single rhodium adatom on one pseudomorphic layer of Rh on Cu(111) by transition-state theory on RPBE (remark: not checked against measurements; the program warned about an electronic state; the added element's arrangement is assumed; the prefactor is assumed, and may be tenfold off; only a scale, as the barrier is under 3 kT) => hopping rate per path in the easiest direction at 250 °C 5.6e+11 s⁻¹, hopping rate per path in the easiest direction at 400 °C 1.4e+12 s⁻¹